Calculated properties

With r²SCAN, we obtain for CaCoO3 (Pnma) a ΔE_f of -2.0 eV per atom.